Computed values

Compound  Space group  System  Theory  Result
Cl2 In2 O5 Ra3  I4/mmm, no. 139  -  r2SCAN meta-GGA  constant-volume specific heat (Cv, 298 K) 0.253 J/g·K
Mg1 O10 P2 Ti2  P2_1/c, no. 14  T = 600 K  r2SCAN meta-GGA  percentage ratio of third-order to harmonic forces under classical thermal sampling 18; four-phonon share of heat-carrying phonon scattering in per cent 15; wave-like tunneling share of κL in percent 29
B1 Ba3 O3 Sb1  P6_3/mmc, no. 194  T = 300 K  r2SCAN+rVV10  frequency below which phonons contribute 50% of κL 43 cm⁻¹; frequency below which phonons contribute 90% of κL 119 cm⁻¹
B4 W1 Y1  Pbam, no. 55  -  r2SCAN meta-GGA  one-dimensional rms displacement of Y atoms at 0 K 0.032 Å; one-dimensional rms displacement of W atoms at 0 K 0.024 Å; one-dimensional rms displacement of B atoms at 0 K 0.052 Å